First-principles data

Q: What does PET-OMat-S (machine-learned potential) give for Sc4GaN5 (C2/m) (remark: without LO-TO splitting)?
A: The top optical phonon is 603 cm-1.

Task: estimate the GGA-PBE result for a (001) slab of tetragonal scheelite BiVO4 (slab thickness = 11.8 Å).
Answer: electron affinity 5.04 eV

As measured, Mo (bcc, Im-3m) has a mean surface energy of 2.2 J/m².
Q: What does MEAM (force field) give for a (001) slab of Mo (Im-3m, cubic) (slab thickness = 9.5 Å)?
A: The surface energy is 2.94 J/m2.

Task: estimate the r²SCAN result for the point defect S_P (site 2 of 3) in TaNbMo4P6 (Cm, monoclinic) (1/12 substitution).
Answer: lattice constant a 11.31 Å, lattice constant b 6.445 Å, lattice constant c 5.661 Å, mean distance from the doped site to its 6 nearest neighbours 2.486 Å and change in volume per atom -0.039 %

Q: What does GGA-PBE give for the (11-20) surface of B2NP (R3m) (7.3 Å film)?
A: The mean distance to the nearest neighbour is 1.636 Å, the distance between the film's outermost nuclei is 6.632 Å and the shortest distance between two atoms is 1.480 Å.

Task: estimate the DFT-LDA result for As substituting for Ge (site 4 of 4) in GeSi2 (Cm) (1 in 12) (remark: doubtful: it includes the strain energy of another functional's geometry).
Answer: substitution energy 0.49 eV

Task: estimate the PBEsol+D3 result for the point defect Sb_Se (next to 1 Hg and 3 Mg) in HgMgSe2 (P63mc, hexagonal) (1/16 substitution) (remark: doubtful: it includes the strain energy of another functional's geometry).
Answer: substitution energy 2.94 eV

Experiment gives RuO2 (rutile, P42/mnm) a band gap of 0 eV (metallic, no gap).
Q: What does GGA-PBEsol give for pyrite-type RuO2?
A: The computed band gap is 0.00 eV.

Q: What does SevenNet-l3i5 (machine-learned potential) give for a (100) slab of SiGeN2O (P21, monoclinic) (slab thickness = 14.3 Å)?
A: The surface energy is 1.66 J/m2.

Task: estimate the DFT-LDA result for Zn substituting for In (site 2 of 3) in In3Ga5N8 (P3m1) (11.1% Zn) (remark: doubtful: a missing or small moment may come from starting with too little spin, or none).
Answer: net spin moment of the cell 0.000 μB and largest spin moment on one atom 0.000 μB

Q: What does GGA-PBE give for MgZn3O4 (P-43m)?
A: The highest zone-centre vibration of the computed cell is 513.0 cm⁻¹ and the energy of mixing from ZnO and MgO in the F-43m structure is -9.416 meV/atom.

Task: estimate the PET-OMat-S (machine-learned potential) result for RhCo2Ni (Pmm2, orthorhombic).
Answer: volume 11.8 Å³/atom